{"compound": "Ti5MoZn2", "space_group": "I4/mmm", "method": "DFT (r2SCAN)", "ε_1 at 633 nm": 3.7, "imaginary part of the dielectric constant at a wavelength of 633 nm": 21}
{"compound": "LaAuSbS", "space_group": "R-3m", "method": "r²SCAN+rVV10", "ε_1 at 633 nm": 9.3, "imaginary part of the dielectric constant at a wavelength of 633 nm": 8.0}
{"compound": "LaNiIrAl5", "space_group": "Imm2", "method": "DFT (r2SCAN)", "ε_1 at 633 nm": -1.0, "imaginary part of the dielectric constant at a wavelength of 633 nm": 18}
{"compound": "ScMo5", "space_group": "C2/m", "method": "DFT (r2SCAN)", "ε_1 at 633 nm": -2.0, "imaginary part of the dielectric constant at a wavelength of 633 nm": 34}
{"compound": "VMnSi4", "space_group": "C2/m", "method": "DFT (r2SCAN)", "ε_1 at 633 nm": 19, "imaginary part of the dielectric constant at a wavelength of 633 nm": 12}
{"compound": "YRuIrGa2", "space_group": "I-4m2", "method": "DFT (r2SCAN)", "ε_1 at 633 nm": 1.2, "imaginary part of the dielectric constant at a wavelength of 633 nm": 18}
{"compound": "MgAg2Au3", "space_group": "Cmmm", "method": "DFT (r2SCAN)", "ε_1 at 633 nm": -16, "imaginary part of the dielectric constant at a wavelength of 633 nm": 7.3}
{"compound": "CaLa2Rh2", "space_group": "P4/mbm", "method": "DFT (r2SCAN)", "ε_1 at 633 nm": -0.41, "imaginary part of the dielectric constant at a wavelength of 633 nm": 20}
{"compound": "Ag8Zn", "space_group": "I4/mmm", "method": "DFT (r2SCAN)", "ε_1 at 633 nm": -19, "imaginary part of the dielectric constant at a wavelength of 633 nm": 2.0}
{"compound": "IrPtGe2", "space_group": "Pmc21", "method": "DFT (r2SCAN)", "ε_1 at 633 nm": 12, "imaginary part of the dielectric constant at a wavelength of 633 nm": 18}
{"compound": "BaNiHfS3", "space_group": "Cmcm", "method": "DFT (r2SCAN)", "ε_1 at 633 nm": 12, "imaginary part of the dielectric constant at a wavelength of 633 nm": 11}
{"compound": "RbCuTiSe2S", "space_group": "Cmcm", "method": "DFT (r2SCAN)", "ε_1 at 633 nm": 0.42, "imaginary part of the dielectric constant at a wavelength of 633 nm": 8.8}
{"compound": "Y6Ag5Zn", "space_group": "Cmmm", "method": "DFT (r2SCAN)", "ε_1 at 633 nm": -3.1, "imaginary part of the dielectric constant at a wavelength of 633 nm": 7.8}
{"compound": "Ti6RhSn2", "space_group": "P-62m", "method": "DFT (r2SCAN)", "ε_1 at 633 nm": -0.21, "imaginary part of the dielectric constant at a wavelength of 633 nm": 19}
{"compound": "MgPt2In", "space_group": "P4/mmm", "method": "DFT (r2SCAN)", "ε_1 at 633 nm": -2.5, "imaginary part of the dielectric constant at a wavelength of 633 nm": 13}
{"compound": "Lu4Zn5Ge6", "space_group": "Cmc21", "method": "DFT (r2SCAN)", "ε_1 at 633 nm": 17, "imaginary part of the dielectric constant at a wavelength of 633 nm": 23}
{"compound": "ScZr4Se8", "space_group": "R-3m", "method": "DFT (r2SCAN)", "ε_1 at 633 nm": 9.7, "imaginary part of the dielectric constant at a wavelength of 633 nm": 6.2}
{"compound": "MgIrPdGa", "space_group": "F-43m", "method": "DFT (r2SCAN)", "ε_1 at 633 nm": -6.0, "imaginary part of the dielectric constant at a wavelength of 633 nm": 13}
{"compound": "LaRhSi2", "space_group": "Pnma", "method": "DFT (r2SCAN)", "ε_1 at 633 nm": 1.7, "imaginary part of the dielectric constant at a wavelength of 633 nm": 15}
{"compound": "Sc4SnC2As", "space_group": "P-6m2", "method": "DFT (r2SCAN)", "ε_1 at 633 nm": 2.7, "imaginary part of the dielectric constant at a wavelength of 633 nm": 18}
{"compound": "La3Mg3Pt2In", "space_group": "P-62m", "method": "DFT (r2SCAN)", "ε_1 at 633 nm": -7.7, "imaginary part of the dielectric constant at a wavelength of 633 nm": 17}
{"compound": "BiCoRuO6", "space_group": "P312", "method": "r²SCAN+U", "ε_1 at 633 nm": 0.96, "imaginary part of the dielectric constant at a wavelength of 633 nm": 7.9}
{"compound": "Sc4ZrP5", "space_group": "Immm", "method": "DFT (r2SCAN)", "ε_1 at 633 nm": 9.5, "imaginary part of the dielectric constant at a wavelength of 633 nm": 12}
{"compound": "Sn4SbTe2Se", "space_group": "P2/m", "method": "r²SCAN+rVV10", "ε_1 at 633 nm": -20, "imaginary part of the dielectric constant at a wavelength of 633 nm": 43}
{"compound": "Ca4Rh", "space_group": "I41/amd", "method": "DFT (r2SCAN)", "ε_1 at 633 nm": -5.2, "imaginary part of the dielectric constant at a wavelength of 633 nm": 6.4}
{"compound": "BaPd2SnAs", "space_group": "I4/mmm", "method": "DFT (r2SCAN)", "ε_1 at 633 nm": -3.1, "imaginary part of the dielectric constant at a wavelength of 633 nm": 13}
{"compound": "Ti2Nb2VB6", "space_group": "Cmmm", "method": "DFT (r2SCAN)", "ε_1 at 633 nm": 2.4, "imaginary part of the dielectric constant at a wavelength of 633 nm": 19}
{"compound": "Y2PdZn2", "space_group": "C2/m", "method": "DFT (r2SCAN)", "ε_1 at 633 nm": -11, "imaginary part of the dielectric constant at a wavelength of 633 nm": 12}
{"compound": "SrNiGa4", "space_group": "Cmcm", "method": "DFT (r2SCAN)", "ε_1 at 633 nm": -15, "imaginary part of the dielectric constant at a wavelength of 633 nm": 22}
{"compound": "La2Mn3Cu9P7", "space_group": "P-6", "method": "DFT (r2SCAN)", "ε_1 at 633 nm": 13, "imaginary part of the dielectric constant at a wavelength of 633 nm": 22}
{"compound": "Th2PbC", "space_group": "R-3m", "method": "DFT (r2SCAN)", "ε_1 at 633 nm": 2.1, "imaginary part of the dielectric constant at a wavelength of 633 nm": 19}
{"compound": "Pd6Cu5As", "space_group": "Immm", "method": "DFT (r2SCAN)", "ε_1 at 633 nm": -8.1, "imaginary part of the dielectric constant at a wavelength of 633 nm": 18}